LiAg2Al (Fm-3m), r2SCAN structure; HSE; mean Fermi velocity vF 14.3 ×10⁵ m/s
gas-phase dissociation ZnMe(NHMe)⁺ → Zn(NHMe) + CH3⁺; ωB97M-V//ωB97X-D3(BJ) (remark: not checked against measurements); dissociation energy at 0 K 5.17 eV
monoclinic (P21/c) HfO2 with Al on 3.12% of the cation sites and Ta on 3.12% of the cation sites, stress-free, one quasi-random Hf30AlTaO64 cell; LDA (remark: not checked against measurements); energy relative to the polar orthorhombic Pca2_1 phase -53.0 meV per formula unit
amorphous In-Ga-Zn oxide (In:Ga:Zn = 1:3:6), Ga atom (with a share of the trapped electrons; neighbours O at 1.82, 1.87 and 1.93 Å; nearest metal Ga at 2.34 Å; 4.9 Å from the defect) at interstitial H (charge -1; as a hydroxyl; nearest metals Ga at 2.4 Å, Zn at 2.5 Å, Zn at 2.6 Å, Zn at 2.7 Å and Ga at 2.9 Å); r²SCAN ΔSCF (remark: not checked against measurements; a learned potential made the glass; metals trap two of the electrons, and in HSE06 such forms are almost never as stable as charge +1; includes a lasting rearrangement of the glass; without the cell's charged background, about 0.2 eV higher per unit of positive charge); ΔBE(Ga 2p) relative to the Ga mean in the defect-free film -0.48 eV
freestanding ZrO2 membrane with (100) faces and 6 cation layers, derived from the polar oIII polymorph (Pca2_1), polar axis c, 1×2 cell, bare, doped with 1 La for Zr and 1 interstitial H per 51 Å² cell, dopants in the outermost cation layer; r²SCAN on r²SCAN+rVV10 geometries (remark: the same calculation in r2SCAN+rVV10 missed its lab check; the doped film is only metastable); relative energy of La at this site vs. the film center (negative if more stable here) -2.372 eV per La
the Σ3 (110) twist grain boundary in fcc Ag; PBEsol + Landauer transport (remark: the same calculation in r2SCAN missed its lab check; a lower structure may exist); RA 0.300 fΩ m²; electron reflection coefficient R (mean) 21.3 %; specific Landauer conductance (per unit area) 0.7109 ×10¹⁵ S/m²
slab model of the monoclinic HfO2 (-111) surface (P21/c, free-standing, 5 cation layers), in-plane lattice relaxed, with areas as cut, bare; r²SCAN+rVV10 (remark: not checked against measurements); average surface M–O_2c bond length 1.97 Å; average Bader charge on surface O atoms bonded to 2 cations -1.21 e; average surface M–O_3c bond length 2.12 Å; average Bader charge on surface O atoms bonded to 3 cations -1.32 e; average surface M–O_4c bond length 2.17 Å; average Bader charge on surface O atoms bonded to 4 cations -1.35 e
the aqueous cleavage of the Si-O bond of Si(CH3)-O at a corner of the cage Si4O6, whose other corners bear H (a cluster model of a low-k organosilicate) by water (helped by H3PO4), 3 further explicit waters, etchant at 1 mol/L, direct path with no adduct; LC-ωPBE-D3(BJ)/SMD//B3LYP-D4 (remark: this method missed its lab check); largest free energy barrier at 25 °C measured from the reactants or any preceding minimum 72.3 kJ/mol; log10 of the per-bond transition state theory rate in s⁻¹ at 25 °C in 1 M etchant 0.1